DFT results

Task: estimate the transition-state theory on r2SCAN+rVV10 result for the reaction SiMe3(NMe2) → SiMe3* + NMe2* (SiMe3(NMe2) = (dimethylamino)trimethylsilane) on (0001) surface of ruthenium with all fcc hollow sites occupied by hydrogen atoms (supercell area 1.01 nm², p_gas = 10 Pa) (remark: this method missed its lab check on sticking probabilities; another reaction may be faster; with estimated vibrations).
Answer: log10 of the prefactor of the reaction from the adsorbed state in s⁻¹ at 250 °C 12.1 and log10 of the surface reaction rate constant relative to the adsorbed state, k in s⁻¹, T = 250 °C -10.3

Q: What does transition-state theory on r2SCAN+rVV10 give for the reaction N-[C2H6ClSi]* + MoO2Cl2 → N-MoOCl2(O[C2H6ClSi])* at a full inhibitor layer of dichlorodimethylsilane (bound by SiMe2Cl2 + H* → SiC2H6Cl* + HCl; 2.6 per nm²) on amorphous Si3N4 with 4.3 NH2 and 4.3 NH per nm² (1.16 nm² cell, gas at 10 Pa) (remark: not checked against measurements; an unconfirmed saddle; its edge-sharing tetrahedra may be unusually reactive; one patch of a glass that a learned potential made; the slab has a lower form; with estimated vibrations)?
A: The log10 of the prefactor of the reaction from the adsorbed state in s⁻¹ at 400 °C is 13.2 and the log10 of the surface reaction rate constant relative to the adsorbed state, k in s⁻¹, T = 400 °C is -4.1.

Task: estimate the transition-state theory on r2SCAN+rVV10 result for the reaction GeH4 → GeH3* + H* on non-crystalline Al2O3 with 7.2 surface OH groups per square nanometer (supercell area 1.11 nm², p_gas = 10 Pa) (remark: this method missed its lab check on sticking probabilities; includes a surface proton's move; one patch of a glass that a learned potential made; the slab has a lower form; with estimated vibrations).
Answer: log10 of the prefactor of the reaction from the adsorbed state in s⁻¹ at 250 °C 12.8 and log10 of the surface reaction rate constant relative to the adsorbed state, k in s⁻¹, T = 250 °C -0.1

Q: What does transition-state theory on r2SCAN+rVV10 give for the reaction O-[C3H9Si]* + TiBr4 → O-TiBr3* + [C3H9Si]Br at a full inhibitor layer of (dimethylamino)trimethylsilane (bound by SiMe3(NMe2) + H* → SiC3H9* + C2H7N; 0.7 per nm²) on methylated a-SiO2 representing SiOCH, with surface densities of 2.8 nm⁻² for Si-CH3 and 1.4 nm⁻² for OH (supercell area 1.45 nm², p_gas = 10 Pa) (remark: not checked against measurements; one patch of a glass that a learned potential made; the slab may have a lower form; with estimated vibrations)?
A: The log10 of the prefactor of the reaction from the adsorbed state in s⁻¹ at 400 °C is 13.1 and the log10 of the surface reaction rate constant relative to the adsorbed state, k in s⁻¹, T = 400 °C is -0.4.